Simulation summary

Within TASK on r2SCAN geometries, P-4m2 InAlP2 with 6.8×10²⁰ Ge atoms/cm³ occupying 6.25% of the Al positions (ordered alloy, neutral dopants in a periodic supercell, undoped r2SCAN lattice parameters, without SOC) (remark: not checked against measurements) is found to have a theoretical ε̄_s(maj) − E_V of the in-gap Ge s level, majority spin of 1.85 eV, a theoretical E_min − E_VBM of the majority-spin Ge s in-gap band of 1.72 eV, a theoretical upper edge of the majority-spin germanium s level in the band gap above the valence-band maximum of 1.94 eV, an electron filling of the spin-majority Ge s-derived gap level of 100 % and a Ge site projection of the spin-majority Ge s-derived gap state of 29 %.